Formula, System, Functional, Remark, Bulk energy of the parent phase with respect to monoclinic P21/c bulk [meV per cation]
"free-standing ZrO2 slab (parent phase: non-polar orthorhombic Pbcn, orientation: (011), cation layers: 7)", "indexed on a 5.0 × 5.6 × 5.2 Å cell, bare", PBEsol on r2SCAN+rVV10 geometries, not checked against measurements, 159.5
"slab model of the orthorhombic Pca21 HfO2 (001) surface (free-standing, 6 cation layers)", "polar axis c, with 1 HCl taken up on each face per 26 Å² cell, faces named by its polarization as cut", r2SCAN on r2SCAN+rVV10 geometries, not checked against measurements, 61.7
"substrate-free Hf0.5Zr0.5O2 film 5 cation layers thick, cut parallel to the (101) plane of the tetragonal P42/nmc crystal", "indexed on a 3.6 × 3.6 × 5.2 Å cell, Hf and Zr in alternate planes, with 3 NH3 taken up on each face per 45 Å² cell", one-shot HSE06 on r2SCAN+rVV10 orbitals and geometries, not checked against measurements, 125.9